Ca3Pd2Au (P4/mmm), (110) surface, 7.4 Å film / DFT-HSE06 (remark: doubtful: it includes the strain energy of another functional's geometry) / surface energy 0.68 J/m²